According to PET-MAD-S 1.6 (machine-learned potential), K2SnHfSe4 (P2/m) (+2.25% shear strain between [100] and [010]) (remark: without LO-TO splitting) has a highest phonon wavenumber at q = 0 (without LO–TO splitting) of 190 cm-1.
According to OFR2, IrPt3 (Pmmm) has a V/N of 14.9 Å³ per atom.
At the rigid-ion Morse (force field) level, thortveitite-type scandium disilicate (biaxially strained by +2.4% in the (001) plane) shows a ΔE vs. the undeformed cell of 9.081 meV per atom and a mean in-plane stress σ_∥ (positive = tensile) of 5.013 GPa.
According to optB86b-vdW+U, EuIrGe2 (R-3m) has a DOS near E_F (about ±0.2 eV) of 0.569 states/eV per atom, a mean Fermi speed of 4.187 10⁵ m/s, a spin polarization near the Fermi level of 7.13 % and a largest on-site spin moment of 6.696 Bohr magnetons.